First-principles data

clean Cu(111) vs. amorphous HfO₂ with 6.7 OH/nm², initial uptake of HfCl4 after the inhibitor pyridine (100 Pa; a layer with a one-molecule gap in each cell wherever it stays), precursor at 10 Pa
functional: transition-state theory on r²SCAN+rVV10 (no better than guessing on published processes)
remark: this method missed its lab check on sticking probabilities; first steps on ideal surfaces, not a film's selectivity; one patch of a glass that a learned potential made; the limits are for a further step that takes 1 s or no time; this approach missed its lab check on selectivity; uptake on Cu(111) is rough; uptake on HfO2 may be too high
lower bound on log10(r_uptake on Cu(111) / r_uptake on HfO₂) at 150 °C: -7.9
lower bound on log10(r_uptake on Cu(111) / r_uptake on HfO₂) at 250 °C: -9.4
lower bound on log10(r_uptake on Cu(111) / r_uptake on HfO₂) at 350 °C: -7.2
upper estimate of log10 of the uptake rate on Cu(111) relative to HfO₂ at 150 °C: 0.0
upper estimate of log10 of the uptake rate on Cu(111) relative to HfO₂ at 250 °C: 0.0
upper estimate of log10 of the uptake rate on Cu(111) relative to HfO₂ at 350 °C: 0.0